Simulation summary

[DFT-PBEsol] ZnHgSSe (P3m1), (10-10)-plane biaxial strain: -1.5% (remark: doubtful: the gap is so narrow that the bands may be inverted): harmonic mean of the directional hole effective masses = 0.111 m_e
[rVV10] GeI₃F (Pnma), external pressure of 4.5 GPa: harmonic mean of the directional hole effective masses = 0.632 m_e